According to GGA-PBEsol, orthorhombic W2CoNi2Si4 (Imm2, orthorhombic) has a formation energy of -0.12 eV per atom. According to HSE, a Sb dopant on a P site (SbP) in trigonal Ti4CP2N (P-3m1, trigonal) (1-in-8 replacement) has a substitution energy of 2.44 eV. According to DFT-LDA, a neutral O vacancy (VO) (site 8 of 12) in monoclinic CdGa5Al5O16 (Cm, monoclinic) (vs. pure elements, 27 atoms/cell) (remark: doubtful: it includes the strain energy of another functional's geometry) has a formation energy of 5.50 eV. According to DFT-LDA, a (010)-oriented orthorhombic Ti2NbMo3 surface (Amm2, orthorhombic) (4.4-Å-thick slab) (remark: doubtful) has a density of states within about 0.2 eV of the Fermi level of 1.393 states/eV per atom. At the r²SCAN level, a (100)-oriented monoclinic Ti2RhSi2 surface (C2/m, monoclinic) (8.6-Å-thick slab) shows a work function of 4.09 eV. At the BLYP level, a (010)-oriented orthorhombic Fe4Co4PtNi surface (Amm2, orthorhombic) (5.4-Å-thick slab) shows a density of states within about 0.2 eV of the Fermi level of 1.181 states/eV per atom, a spin polarisation near the Fermi level of -67.57 % and a largest spin moment on one atom of 2.950 μB. According to HISS, a (0001)-oriented hexagonal CmCl3 surface (P6_3/m, hexagonal) (4.1-Å-thick slab) has an electron affinity of 2.51 eV. At the BEEF-vdW level, hexagonal TiCr6P4 (P-6m2, hexagonal) shows a density of states within about 0.4 eV of the Fermi level of 1.045 states/eV per atom. According to AM05, a neutral Si vacancy (site 1 of 4) in Sn7Ge3Si4 (P1) (42-atom cell) (remark: doubtful: a label or description may not fit the structure that was computed) has a density of states within about 0.4 eV of the Fermi level of 0.217 states/eV per atom. At the HISS level, a nanosheet of orthorhombic SnO (Pca2_1, orthorhombic) (thickness 1 layer) shows a calculated smallest direct gap of 4.082 eV and a hole mass (harmonic mean over directions) of 0.899 m_e. As measured, bulk SnO (P4/nmm) has a smallest direct gap of 2.27 eV. According to r²SCAN, the (110) surface of Pd8SnSb2 (C2/m) (7.8 Å film) has a work function of 4.54 eV. According to TM, the neutral Ca self-interstitial (Ca_{i}) in trigonal RbCaVCl6 (P312, trigonal) (vs. pure elements, 27 atoms/cell) (remark: doubtful: it includes the strain energy of another functional's geometry) has a formation energy of -4.55 eV. At the TASK level, a (100)-oriented tetragonal LaRhPdSbAs surface (P4/nmm, tetragonal) (17.9-Å-thick slab) shows a work function of 3.75 eV. At the DFT-LDA level, the (10-10) surface of HfNb2C3 (P-3m1) (11.0 Å film) shows a density of states within about 0.2 eV of the Fermi level of 0.288 states/eV per atom. According to r2SCAN+D3(BJ), a neutral I vacancy (site 3 of 3) in BaPb2I6 (R-3m) (36-atom cell, from the pure elements) (remark: doubtful: it includes the strain energy of another functional's geometry) has a formation energy of 3.80 eV. According to HSE06+D3(BJ), alpha-GaTe has a calculated widest gap near the Fermi level of 1.748 eV and a calculated gap between filled and empty levels of 1.748 eV. Measurements on it find a band gap of 1.69 eV (298 K). At the GGA-PBEsol level, a neutral Si vacancy (VSi) (site 6 of 6) in monoclinic ordered Sn0.5Si1.5GeC (Pm, monoclinic) (32-site supercell) shows a density of states within about 0.4 eV of the Fermi level of 0.160 states/eV per atom. According to HSE, monoclinic ordered AgAl0.75Ga0.25S2 (C2, monoclinic) has a calculated band gap of 2.92 eV. According to r²SCAN, a S dopant on an O site (SO) (4-fold site) in monoclinic Ba2CaMoO6 (C2/m, monoclinic) (1-in-18 replacement) has a substitution energy of 3.10 eV. According to HSE, rhombohedral ordered Cd0.2Hg0.4Zn0.4S (R3m, rhombohedral) has a formation energy of -0.61 eV per atom. At the PET-OMAD-S (machine-learned potential) level, chalcopyrite BeGeN2 shows an elastic constant C44 of 185.4 GPa, a Poisson's ratio (Hill average) of 0.210, a longitudinal speed of sound in a polycrystal of 8.799 km/s, a transverse speed of sound in a polycrystal of 5.330 km/s and an elastic Debye temperature of 837.4 K. At the r2SCAN+SOC level, the (10-10) surface of ZrAgAl (P-62m) (11.7 Å film) (remark: doubtful: it includes the strain energy of another functional's geometry) shows a surface energy of 1.87 J/m². According to DFT-LDA, the (10-10) surface of TiNbSi (P-62m) (17.6 Å film) (remark: doubtful: it includes the strain energy of another functional's geometry) has a surface energy of 2.78 J/m². At the r²SCAN level, Ni substituting for In in zinc-blende InP (F-43m) (1 in 16) (remark: doubtful: the moment doesn't fit the electron count, so bands are partly filled on this k-mesh) shows a net spin moment of the cell of 2.841 μB and a largest spin moment on one atom of 1.286 μB. At the MACE-MPA-0 (machine-learned potential) level, a (110)-oriented cubic Ta2VFe surface (Fm-3m, cubic) (8.7-Å-thick slab) shows a surface energy of 2.34 J/m². At the HSEsol level, a Ge dopant on an O site (GeO) (site 2 of 5) in β-MgMoO4 (1-in-32 replacement) (remark: doubtful: differences from other cells or methods may come from unequal k-meshes, smearings or other settings) shows a largest spin moment on one atom of 0.438 μB. According to GGA-PBEsol, a (100)-oriented monoclinic FePt2Ni8 surface (C2/m, monoclinic) (18.5-Å-thick slab) has a work function of 5.02 eV. According to r²SCAN, a neutral Cu antisite on the Au site (CuAu) in cubic LaAuCu4 (F-43m, cubic) (24-site supercell) has a density of states within about 0.4 eV of the Fermi level of 0.454 states/eV per atom. According to r²SCAN, a (11-20)-oriented rhombohedral Sc2SbS surface (R3m, rhombohedral) (3.7-Å-thick slab) has a density of states within about 0.2 eV of the Fermi level of 0.623 states/eV per atom. According to vdW-DF2, a neutral Ti-on-Nb antisite (8-fold site) in Ti4Nb3Pd (Pmmm) (32-atom cell, from the pure elements) (remark: doubtful: it includes the strain energy of another functional's geometry) has a formation energy of -0.10 eV. At the MACE-MPA-0 (machine-learned potential) level, orthorhombic TaNb3Ir5 (Imm2, orthorhombic) shows a volume of 16.0 Å³ per atom. At the HSE level, a film, in (110) orientation, of MnAu2Zn (about 9 Å thick, with silver in place of the outermost gold) shows a calculated band gap of 0.00 eV.